Computed values

Calculations on cubic perovskite BaNbO3 [Pm-3m] with r2SCAN yield an electron phonon coupling lambda of 0.20, a three lowest branches share of lambda of 15 %, a superconducting temperature of 0.00 K, a superconducting temperature anisotropic of 0.00 K, a Sommerfeld coefficient with phonon enhancement of 3.5 mJ/(K² mol of formula units) and a states of both spins at Fermi level of 0.25 per eV per atom.
Calculations on Fe$_{5}$Pt intermetallic [Cmmm] with PBEsol yield an electron phonon coupling lambda (carriers by spin, minority) of 0.41 and a transport electron phonon coupling (carriers by spin, minority) of 0.44.
With PBEsol+SOC, we obtain for A15 V3Sb [Pm-3n] an electron phonon coupling lambda of 0.37, a three lowest branches share of lambda of 18 %, a superconducting temperature of 0.20 K, a superconducting temperature anisotropic of 0.28 K, a superconducting temperature by McMillan's formula of 0.25 K and a superconducting temperature by Allen and Dynes formula of 0.25 K. Experimentally, it has a superconducting temperature of 0.8 K (A15, highest reported, composition may deviate from 3:1).
With PBEsol, we obtain for B2 NiMn an electron phonon coupling lambda (carriers by spin, minority) of 0.43 and a transport electron phonon coupling (carriers by spin, minority) of 0.47.
With PBEsol+SOC, we obtain for Pt$_{2}$CuAl intermetallic [P4/mmm] an electron phonon coupling lambda of 0.17, a three lowest branches share of lambda of 61 %, a superconducting temperature of 0.00 K, a superconducting temperature anisotropic of 0.00 K, a Sommerfeld coefficient with phonon enhancement of 2.1 mJ/(K² mol of formula units) and a states of both spins at Fermi level of 0.19 per eV per atom.
With r2SCAN, we obtain for In4Sb3Se [I-42m] an electron phonon coupling lambda of 0.45, a three lowest branches share of lambda of 41 %, a superconducting temperature of 0.24 K, a superconducting temperature anisotropic of 0.26 K, a superconducting temperature by McMillan's formula of 0.30 K and a superconducting temperature by Allen and Dynes formula of 0.30 K.
Calculations on CsCl-type TlLa with r2SCAN yield an electron phonon coupling lambda of 0.40, a three lowest branches share of lambda of 69 %, a superconducting temperature of 0.00 K, a superconducting temperature anisotropic of 0.26 K, a Sommerfeld coefficient with phonon enhancement of 4.8 mJ/(K² mol of formula units) and a states of both spins at Fermi level of 0.72 per eV per atom.
With r2SCAN, we obtain for Sr$_{2}$PdAu$_{3}$Al$_{4}$ intermetallic [P$\bar{4}$m2] an electron phonon coupling lambda of 0.48, a three lowest branches share of lambda of 34 %, a superconducting temperature of 0.54 K, a superconducting temperature anisotropic of 0.57 K, a superconducting temperature by McMillan's formula of 0.69 K and a superconducting temperature by Allen and Dynes formula of 0.71 K.